Computed values

Compound & Symmetry & System & Method & Workfunction [eV] \\
\hline
zirconium tantalum germanide (Zr2Ta3Ge4) & Pnma, #62 & (011) facet & r²SCAN & 4.25 \\
WNi6Zn & P4/mmm & (113) surface, no spin & r²SCAN & 4.83 \\
monoclinic Ge2LaPt2 & P21/c, #14 & (30-2) facet & r²SCAN & 3.98 \\
niobium beryllium boride (Nb3Be2B4) & Cmmm, #65 & (131) facet & r²SCAN & 4.50 \\